PbTi2SnO6 (C2/m), (10-1) surface by r2SCAN+rVV10 → surface energy 0.42 J/m2
Si: the Si(001) surface with 1 B, 1 P and 3 H added, and 1 Si removed, structure 24be63 by PBEsol → energy from the start 0.72 eV